At the HLE17 level, the (100) surface of Ag2SiS3 (Cmc21) (5.7 Å film) shows a calculated lowest direct bandgap of 2.978 eV. At the r²SCAN level, the (1 0 0) surface plane of orthorhombic Ge5Si3C2 (Imm2) (5.4 Å thick film) (remark: doubtful: the cells may differ in a second way, such as a distortion that only some of them made, so their differences needn't come from the stated change) shows a surface energy σ of 1.22 J/m². At the LDA level, monoclinic CaCu2Au2Al8 (C2/m) shows an electronic DOS in a window of about ±0.4 eV centered on the Fermi energy of 0.243 states/eV per atom. According to mBEEF, a free-standing 2D crystal of trigonal SnB2O3F2 (P31m) (1-layer) (remark: doubtful: it includes the strain energy of another functional's geometry) has a heat of formation of -2.42 eV per atom.